[r2SCAN meta-GGA] CaAg2ZrF8 (I-4), (112) facet, F termination above F and F, from the bulk band edges: EA = 3.62 eV
[r2SCAN meta-GGA] Zn8Se7S (F-43m), (110) facet, Zn4Se4 termination above Zn4Se3S, from the bulk band edges: EA = 4.08 eV